Simulation summary

With r2SCAN, we obtain for LaYGaAl (space group F-43m) a unscreened plasma energy of free electrons of 3.84 eV, a lowest plasmon of 12.91 eV, an interband onset of 0.42 eV, a plasmonic quality −ε1/ε2 at 633 nm of 0.21, a sunlight absorbed by an opaque piece of 39 % and a daylight through a 10 nm film of 17 %.
With r2SCAN, we obtain for ZrTcSb (space group I4/mmm) a states at the Fermi level per eV per atom of its element (Zr 4d) of 0.65, a states at the Fermi level per eV per atom of its element (Tc 4d) of 1.09, a states at the Fermi level per eV per atom of its element (Sb 5s) of 0.006 and a states at the Fermi level per eV per atom of its element (Sb 5p) of 0.17.
With r2SCAN, we obtain for WMoCo6 (space group Pmm2) a states at Fermi level with spin-orbit coupling of 0.80 per eV per atom.
With HSE06, we obtain for Y2Ag2Te3Se (space group Cm) a calculated band gap of 1.3 eV.